Crystal	Symmetry	Method	Remark	Result
K4TeO5	I4	r²SCAN	-	mean atomic volume 18 Å³/atom
YInTe2	R-3m	Boltzmann equation in r2SCAN+rVV10	without scattering by electrons	lattice thermal conductivity anisotropy ratio κ_max/κ_min at 300 K (BTE, r2SCAN) 1.33; r2SCAN BTE phonon thermal conductivity κph in the direction of poorest heat conduction at 300 K 1.12 W/(m·K); average lattice thermal conductivity at 300 K (r2SCAN+rVV10) 1.37 W/(m·K)